Simulation summary

Calculations on 3C-SiC (F-43m) (+1.5% biaxial strain in the (001) plane, other dimensions held) with EDIP (force field) yield a strain-induced change in total energy of 7.732 meV/atom and an average of the two in-plane principal stresses (tension taken as positive) of 7.795 GPa. Calculations on TaW5N6 (Pm) with PBE yield a DOS near EF (about ±0.4 eV) of 0.475 states/eV per atom. Calculations on LiPdIn₂ (Fm3̄m) with LDA yield a ΔEf of -0.53 eV atom⁻¹. With rVV10, we obtain for HfVN₂ (P6̄m2) a calculated energy band gap of 0.00 eV. With EAM (force field), we obtain for L10 PtPd a volume per atom of 14.7 Å³ per atom. When Ta (Im-3m) is measured, the density is 16654 kg/m³, or 16.654 g/cm³ (bcc, 293 K) and a = 3.306 Å (cubic, powder). With PBEsol, we obtain for bcc elemental tantalum a density ρ of 16.98 g/cc, a mean NN distance of 2.843 Å, a lattice parameter along the a axis of 3.283 Å and an average Ta-site bond length (8 nearest neighbors) of 2.843 Å. With PBE+D3(BJ), we obtain for ordered Mg₀.₅Zn₀.₅O (Pmn2₁) (+2% uniaxial strain along [010]) a volume per atom of 12.5 Å³ per atom. Experimentally, GeO2 (rutile, P42/mnm) has a band gap of 4.68 eV. Calculations on ideal beta-cristobalite germanium(IV) oxide with HSE06@PBE yield a calculated direct gap Eg,dir of 4.489 eV.